Simulation summary

When tetragonal Ce-Th-Pt compound CeThPt<sub>6</sub> (P4/mmm) is calculated with r2SCAN, the Ce–Pt nearest-neighbor distance is 2.95 angstrom, the shortest Pt–Pt bond length is 2.95 angstrom and the Th–Pt nearest-neighbor distance is 2.96 angstrom.
We ran r2SCAN on Ti2Pd5Au (Pbam) and found that its highest spin moment in any atom-centred sphere is 0.59 μB and its relative energy of the lowest-lying non-altermagnetic spin structure (lowest altermagnet taken as zero) is -26 meV per magnetic atom.
We ran r2SCAN on trigonal silver titanium sulfide (AgTi<sub>3</sub>S<sub>6</sub>) (P-31c) and found that its plasma frequency ω<sub>p</sub> is 2.21 eV, its RMS Fermi velocity is 3.03 ×10⁵ m/s, its ρ<sub>0λ</sub> product is 32.5 ×10⁻¹⁶ Ω m², its minimum plasma energy ħω_p is 1.04 eV, its maximum plasma energy ħω_p is 2.60 eV and its ρ<sub>0λ</sub> along the best axis is 23.7 ×10⁻¹⁶ Ω m².
When monoclinic lithium molybdate(IV) (Li<sub>2</sub>MoO<sub>3</sub>) (C2/m) is calculated with r2SCAN+U, the E<sub>form</sub> is -2.16 eV per atom.
When Sn3TeSe6 (P21/m) is calculated with r2SCAN+rVV10, the Sn 5s projected DOS at the Fermi level (states/eV per Sn atom) is 0.005, the Sn 5p projected DOS at the Fermi level (states/eV per Sn atom) is 0.001, the Te 5s projected DOS at the Fermi level (states/eV per Te atom) is 0.00, the Te 5p projected DOS at the Fermi level (states/eV per Te atom) is 0.002 and the Se 4p projected DOS at the Fermi level (states/eV per Se atom) is 0.006.
When orthorhombic rhodium indium silicide (Rh<sub>2</sub>InSi) (Cmcm) is calculated with r2SCAN, the absorption cross section per particle volume (C<sub>abs</sub>/V) for a small sphere immersed in water, 400 to 700 nm is 17 μm²/μm³ and the absorption cross section per particle volume (C<sub>abs</sub>/V) for a small sphere immersed in water, 700 to 1350 nm is 8.0 μm²/μm³.
We ran r2SCAN on orthorhombic scandium zinc germanide (ScZn<sub>2</sub>Ge<sub>2</sub>) (Cmcm) and found that its Re(ε) at 633 nm is -2.3 and its imaginary part of the dielectric constant at a wavelength of 633 nm is 31.
When orthorhombic potassium lead indium bromide (K<sub>2</sub>PbInBr<sub>5</sub>) (Cmc2<sub>1</sub>) is calculated with r2SCAN+rVV10, the Pb–Br nearest-neighbor distance is 2.96 angstrom, the In–Br nearest-neighbor distance is 3.03 angstrom and the K–Br nearest-neighbor distance is 3.19 angstrom.
We ran r2SCAN on hexagonal Ba-Al compound Ba<sub>5</sub>Al<sub>6</sub> (P-6m2) and found that its average volume per atom is 32.7 A^3/atom.
When monoclinic lutetium nickel boride (LuNi<sub>2</sub>B<sub>2</sub>) (C2/c) is calculated with r2SCAN, the hyperbolic bandwidth is 0.00 eV and the mean imaginary part of the interband dielectric function from 800 to 2500 nm is 33.
We ran r2SCAN+U on cubic yttrium vanadium fluoride (YVF<sub>6</sub>) (Fm-3m) and found that its V<sub>zz</sub>(Y) is 0.137 ×10²¹ V/m², its EFG asymmetry parameter η at the Y site is 0.00, its V<sub>zz</sub>(V) is 8.49 ×10²¹ V/m², its EFG asymmetry parameter η at the V site is 0.00, its size of the V NMR quadrupolar coupling C<sub>Q</sub> is 10.7 MHz and its highest V NQR frequency is 2.29 MHz.
When hexagonal Hf-Cr-Sn compound Hf<sub>6</sub>CrSn<sub>2</sub> (P-62m) is calculated with r2SCAN (remark: metallic, and in good metals electrons carry most of the heat), the B/G is 3.19, the P-wave velocity V<sub>P</sub> is 3.67 km/s, the speed of sound (transverse waves) is 1.72 km/s, the average sound velocity is 1.94 km/s, the θ<sub>D</sub> is 209 K and the minimum phonon thermal conductivity is 0.52 W m-1 K-1.